DFT results

PNH3Cl3 [P-1], no spin by r2SCAN+D4 -> formation energy per atom -0.60 eV/atom